[DFT (PBE)] rutile ruthenium oxide, (001)-oriented surface, thickness t = 6.2 Å: average nearest-neighbor distance = 1.872 Å, geometric slab thickness excluding atomic radii = 4.572 Å, separation of the closest pair of atoms = 1.838 Å
[DFT-LDA] wurtzite GaP (P63mc), (10-10) surface, 6.6 Å film: average nearest-neighbor distance = 2.278 Å, geometric slab thickness excluding atomic radii = 4.827 Å, separation of the closest pair of atoms = 2.241 Å
[r2SCAN+D3(BJ)] monoclinic In3Se2S (Cm), free-standing 2D crystal, N = 2 layers: average nearest-neighbor distance = 2.594 Å, height difference Δz between the highest and lowest atoms = 13.76 Å, mean interlayer spacing ⟨d⟩ = 8.360 Å
[DFT (PBEsol)] trigonal PdPtSbBi (P3m1), (11-20)-oriented surface, thickness t = 4.2 Å: average nearest-neighbor distance = 2.624 Å, geometric slab thickness excluding atomic radii = 2.826 Å, separation of the closest pair of atoms = 2.596 Å
[DFT (PBE)] PbSnS2 (R-3m), (10-10) surface, 3.6 Å film: average nearest-neighbor distance = 2.609 Å, geometric slab thickness excluding atomic radii = 4.230 Å, separation of the closest pair of atoms = 2.474 Å
[DFT (PBE)] Ba2AgSb (Fm-3m), (110) surface, 14.8 Å film: average nearest-neighbor distance = 3.551 Å, geometric slab thickness excluding atomic radii = 11.71 Å, separation of the closest pair of atoms = 3.498 Å
[DFT (PBE)] orthorhombic PtNiSi2 (Pmn21), (100)-oriented surface, thickness t = 5.2 Å: average nearest-neighbor distance = 2.305 Å, geometric slab thickness excluding atomic radii = 3.351 Å, separation of the closest pair of atoms = 2.247 Å
[r2SCAN meta-GGA] bcc molybdenum, (110)-oriented surface, thickness t = 6.7 Å: average nearest-neighbor distance = 2.662 Å, geometric slab thickness excluding atomic radii = 4.291 Å, separation of the closest pair of atoms = 2.662 Å
[DFT (PBEsol)] ZrTa2C3 (P-3m1), (10-10) surface, 8.3 Å film: average nearest-neighbor distance = 2.088 Å, geometric slab thickness excluding atomic radii = 7.035 Å, separation of the closest pair of atoms = 1.995 Å
[DFT (PBE)] iridium ditelluride (IrTe2), slab model of the (100) surface, approximately 10 Å thick, with Se on the outermost Te sites: average nearest-neighbor distance = 2.579 Å, height difference Δz between the highest and lowest atoms = 8.213 Å, nearest-neighbor distance between a substituted site and the rest of the film = 2.520 Å
[DFT (PBEsol)] magnesium sulphide (MgS), slab model of the (001) surface, approximately 10 Å thick, with Mn on the outermost Mg sites: average nearest-neighbor distance = 2.500 Å, height difference Δz between the highest and lowest atoms = 7.857 Å, nearest-neighbor distance between a substituted site and the rest of the film = 2.450 Å
[DFT-LDA] rhombohedral GaAl7 (R-3m), (11-20)-oriented surface, thickness t = 6.9 Å: average nearest-neighbor distance = 2.736 Å, geometric slab thickness excluding atomic radii = 5.510 Å, separation of the closest pair of atoms = 2.709 Å